Calculated properties

compound & system & functional & result \\
\hline
the second intermediate in the aqueous cleavage of the Si-Ge bond of SiH2(GeH3)-GeH3 (a cluster model of SiGe) by HF2⁻ & 2 further explicit waters, etchant at 1 mol/L, associative path; at this point: with the bond broken and a new group on the center & ωB97M-V/SMD//B3LYP-D4 & partial charge on the central Si from IAO population analysis 0.93 e; partial charge on the leaving germanium from intrinsic atomic orbital analysis -0.41 e; Wiberg index of the Si–F bond just formed 0.57 \\
second intermediate (Int2) in aqueous HF$_{2}$⁻ cleavage of the Si-Si bond in the Si(OH)$_{3}$-SiH$_{2}$F silicon cluster model & 3 further explicit waters, etchant at 1 mol/L, associative path; at this point: with the bond broken and a new group on the center & ωB97M-V/SMD//B3LYP-D4 & partial charge on the central Si from IAO population analysis 1.98 e; partial charge on the leaving silicon from intrinsic atomic orbital analysis 0.25 e; Wiberg index of the Si–F bond just formed 0.61 \\
the second intermediate in the aqueous cleavage of the Si-Si bond of Si(SiH3)F2-SiH3 (a cluster model of silicon) by OH⁻ & 6 further explicit waters, etchant at 1 mol/L, associative path; at this point: with the bond broken and a new group on the center & ωB97M-V/SMD//B3LYP-D4 & partial charge on the central Si from IAO population analysis 1.62 e; partial charge on the leaving silicon from intrinsic atomic orbital analysis -0.28 e; Wiberg index of the Si–O bond just formed 0.82 \\
third transition state in the aqueous cleavage of the Si-H bond of SiH(GeH3)(OH)-H (a cluster model of SiGe) by OH⁻ & 3 further explicit waters, etchant at 1 mol/L, associative path; at this point: H transfer & ωB97M-V/SMD//B3LYP-D4 & partial charge on the central Si from IAO population analysis 1.27 e; partial charge on the leaving hydrogen from intrinsic atomic orbital analysis -0.43 e \\
the third intermediate in the aqueous cleavage of the Si-Ge bond of SiH2(GeH3)-GeH3 (a cluster model of SiGe) by F⁻ with NH4⁺ & 3 further explicit waters, etchant at 1 mol/L, its parts already together, associative path; at this point: with the bond broken and a new group on the center & ωB97M-V/SMD//B3LYP-D4 & partial charge on the central Si from IAO population analysis 0.93 e; partial charge on the leaving germanium from intrinsic atomic orbital analysis -0.41 e \\
transition state 3 for the OH⁻-mediated scission of the Si–Si bond in Si(OH)$_{3}$–SiH$_{2}$F (model cluster for Si) in water & 3 further explicit waters, etchant at 1 mol/L, associative path; at this point: H transfer & ωB97M-V/SMD//B3LYP-D4 & partial charge on the central Si from IAO population analysis 1.91 e; partial charge on the leaving silicon from intrinsic atomic orbital analysis 0.48 e \\